Calculated properties

Task: estimate the r²SCAN result for Cd2Sb2O7 [Fd-3m] (at 300 K).
Answer: median mean free path (MFP) of heat-conducting phonons 43 nm, median group velocity v_g of the heat carriers 3.0 km s⁻¹ and median relaxation time τ of the heat carriers 16 ps